DFT results

HSE06 run on K2LiAl3F12 (R-3m) finished: calculated electronic band gap = 9.0 eV
r²SCAN+rVV10 run on RbK4AuP2 (P6_3/mmc) finished: calculated electronic band gap = 0.8 eV
HSE06 run on FrSb(AsO4)2 (P-3) finished: calculated electronic band gap = 4.4 eV
GW (G₀W₀@r²SCAN) run on GaAl7O12 (R-3) finished: calculated electronic band gap = 8.8 eV
HSE06 run on Li2SrGeTe4 (I-42m) finished: calculated electronic band gap = 0.7 eV
HSE06 run on Rb2UOCl5 (I4mm) finished: calculated electronic band gap = 3.7 eV
HSE06 run on LaCoH6 (R-3m) finished: calculated electronic band gap = 3.2 eV
HSE06 run on Na4Ce3HoS8 (R-3m) (remark: 4f levels left out) finished: calculated electronic band gap = 2.8 eV